{"compound": "IrTiGe", "space_group": "P-6m2", "system": "+1.5% strain applied along the [0001] axis", "method": "PET-OMat-S (machine-learned potential)", "E_strain [meV per atom]": 2.861, "tension-positive uniaxial stress [GPa]": 3.832}